Calculated properties

Q: What does HSE06 give for Sr2ThSi2O8 [R-3m]?
A: The computed VBM–CBM gap is 6.37 eV.

Task: estimate the r²SCAN result for NiCuAl2 [Fm-3m].
Answer: resistivity ρ at 300 K 5.3 uOhm cm